Computed values

formula  space group  case  functional  net moment [μB/atom]
NaCrMnO4  Pnma, No. 62  -  PBE+U  0.86
Fe2PtNi  Pmmm, No. 47  -  DFT (PBE)  1.62
MnFe2Pt4Ni5  Pmmm, No. 47  -  LAK  1.36
RuFe2Ni  P4/mmm, No. 123  +1% uniaxial strain along [001]  RPBE  1.34